reaction HCOOH* → HCO* + OH* on Rh(111) precovered with 1.9 (EtCp) per nm², cell cross-section 1.57 nm^2
functional: rev-vdW-DF2
remark: this method missed its lab check on clean surfaces' barriers; the clean surface's cell may differ in width
difference in gas-referenced transition-state energy between the covered and clean surfaces (covered − clean): -0.04 eV